Computed values

With DFT-r2SCAN, we obtain for a Zn atom (bonded to 4 O; 2.93 Å from the defect) at an O vacancy holding two H (charge 0; as two H on metals; the missing O was bonded to 1 In and 2 Ga; nearest metals Ga at 1.6 Å, In at 2.2 Å, Ga at 2.5 Å, Zn at 2.9 Å and Ga at 3.6 Å) in reduced-density amorphous InGaZnO<sub>4</sub> (ρ = 5.53 g cm⁻³) (remark: such values missed their lab check; a learned potential made the glass; the sign means little, as η is near 1) a ⁶⁷Zn NMR quadrupolar coupling parameter C_Q of -12.7 MHz and an EFG asymmetry parameter η of 1.